DFT results

r2SCAN+rVV10 predicts that half-Heusler ZrPdSn (100) (remark: may be polar) has a surface energy of 1.97 J/m2.

r2SCAN gives HP-LaPdSn a bulk modulus of 88 GPa.

r2SCAN gives a neutral missing nitrogen atom in Ti$_2$BN in Cmcm (N-rich regime) a defect formation energy of 3.77 eV.

PBEsol predicts that Sc$_5$ZrN$_4$ in Cm has a density of 4.48 g/cm³, an energy above competing phases of 18 meV/atom and a states at Fermi level of 0.45 per eV per atom.

HSE06 predicts that ordered Hg$_{0.5}$Zn$_{0.5}$Te in I$\bar{4}$2d has a theoretical band gap of 1.05 eV.

the study of a defect (r2SCAN+rVV10, against HSE06's band edges) gives a hydrogen interstitial defect in Ag$_2$CdSiTe$_2$Se$_2$ in C2 a defect's formation energy in mid-gap, under the growth that favours it of 1.62 eV.

HSE06 predicts that Na$_2$MgGeO$_4$ in Pc has a theoretical least direct gap of 5.24 eV, a density of 3.20 g/cm³ and an energy above competing phases of -14 meV/atom.

MS2 predicts that LaPd2Al10 in Fmmm has a net moment of 0.00 μB/atom.

DD-r2SCANH with spin-orbit coupling gives thortveitite-type Sc2Ge2O7 in C2/m an excess of the least direct gap over the band gap by DD-r2SCANH of 0.02 eV.

r2SCAN+D4 gives SbAsTe$_3$ in Pnma a volume of 32.5 Å³/atom.

r2SCAN predicts that the (311) surface of Ti2TcOs in Fm-3m has a work function of 3.78 eV.

r2SCAN predicts that Ba$_3$In$_2$O$_5$F$_2$ in I4/mmm has an energy of formation of -2.79 eV/atom.

a calculation of effective masses (r2SCAN on HSE06's structure, without spin-orbit coupling) gives Ca$_3$Al$_3$N$_5$ in P$\bar{1}$ a density-of-states mass of the electrons of 0.39 mₑ, a density-of-states mass of the holes of 4.18 mₑ, a mean hole mass of 2.53 mₑ, an electrons' least distance to the next band, among the states near their edge of 0.76 eV, an electron mass in the lightest direction of 0.35 mₑ and an electron mass in the heaviest direction of 0.49 mₑ.

r2SCAN+U gives Rb$_5$V$_3$O$_{10}$ in P4$_1$2$_1$2 an energy of formation of -2.40 eV/atom.

r2SCAN predicts that ZrFe$_2$Si$_2$ (001) in I4/mmm (remark: on the Zr side of (001), next to Zr) has a barrier to splitting adsorbed H2 in r2SCAN of 0.37 eV, a barrier to splitting gaseous H2 in r2SCAN of 0.049 eV, an energy of H2's fragments side by side in r2SCAN of -0.69 eV and a transition-state energy for splitting H2 in r2SCAN of 0.05 eV.

r2SCAN+rVV10 gives ZnZrB$_4$C$_{16}$N$_{16}$ in P$\bar{3}$m1 an energy of formation of 0.16 eV/atom.

r2SCAN gives an isolated Zr impurity in Ti$_4$AgC$_3$ in P6$_3$/mmc a heat of solution of Zr of -0.09 eV, a heat of solution of Zr at saturation of 0.20 eV and a change of volume by one atom of Zr of 3.0 Å³.

HSE06 predicts that BaIn$_2$P$_2$ in P2$_1$/m has a theoretical least direct gap of 0.95 eV and a theoretical band gap with spin-orbit coupling of 0.95 eV.

r2SCAN gives C$_4$N$_6$ in Cmce a density of 1.49 g/cm³, an energy above competing phases of 716 meV/atom and a cohesive energy of 5.21 eV/atom.

r2SCAN predicts that YMoN$_2$ in P2/c has a density of 7.31 g/cm³, an energy above competing phases of 177 meV/atom and a cohesive energy of 5.97 eV/atom.

r2SCAN gives the (211) surface of Sr2ZnN2 in I4/mmm a surface energy of 0.76 J/m2.

r2SCAN gives LiRhSi (001) in P4/nmm an adsorption energy of H by r2SCAN of -0.39 eV, an adsorption energy of CH3 by r2SCAN of 0.07 eV and an adsorption energy of H less that of CH3 by r2SCAN of -0.47 eV.

HSE06 gives Ca2LaRuO6 in Pc a theoretical least direct gap of 2.89 eV.

the study of a defect (r2SCAN, against HSE06's band edges) gives Pd on Al's site in Ga3AlN4 in Pm a defect's formation energy in mid-gap, under the growth that favours it of 6.03 eV.